First-principles data

Task: estimate the the learned potential PET-OMATPES, at its own relaxed structure and not DFT's result for Gd$_8$C$_8$Br$_3$ [Pmm2].
Answer: volume in a learned potential, at its own relaxed structure 20.28 Å³ per atom, formation energy in a learned potential, at its own relaxed structures -0.790 eV per atom and energy above rivals in a learned potential, at its own relaxed structures 43 meV per atom

Q: What does the learned potential PET-OMATPES, at its own relaxed structure and not DFT's give for La$_2$FeGa$_6$ [Fm-3m]?
A: The volume in a learned potential, at its own relaxed structure is 19.96 Å³ per atom, the formation energy in a learned potential, at its own relaxed structures is -0.587 eV per atom and the energy above rivals in a learned potential, at its own relaxed structures is 33 meV per atom.

Task: estimate the the learned potential PET-MAD, at its own relaxed structure and not DFT's result for Sc5Te3Br9 [P-1].
Answer: volume in a learned potential, at its own relaxed structure 32.28 Å³ per atom, formation energy in a learned potential, at its own relaxed structures -1.777 eV per atom and energy above rivals in a learned potential, at its own relaxed structures 43 meV per atom

Q: What does the learned potential PET-MAD, at its own relaxed structure and not DFT's give for CuAlF$_5$ [P2/m]?
A: The volume in a learned potential, at its own relaxed structure is 11.61 Å³ per atom, the formation energy in a learned potential, at its own relaxed structures is -2.912 eV per atom and the energy above rivals in a learned potential, at its own relaxed structures is 29 meV per atom.